Computed values

* BaSrMgAsP in Cmc2₁, #36, at 300 K: r2SCAN+rVV10 a-axis κ_ph within one 100 nm crystallite 2.9 W/m-K, b-axis lattice thermal conductivity of a single 100 nm grain 1.2 W/m-K, grain-interior phonon thermal conductivity parallel to c at 100 nm grain size 1.7 W/m-K
* YAlO₂S in P4mm, #99, at 600 K: r2SCAN a-axis κ_ph within one 100 nm crystallite 9.0 W/m-K, b-axis lattice thermal conductivity of a single 100 nm grain 9.0 W/m-K, grain-interior phonon thermal conductivity parallel to c at 100 nm grain size 4.3 W/m-K